* Rh(100) with adsorbed cyclo-C(CHCH₂)CHCHCHCH: rev-vdW-DF2 shortest C-Rh distance (adsorbate C, surface Rh) 2.11 Å, longest C-C bond length in the adsorbate 1.48 Å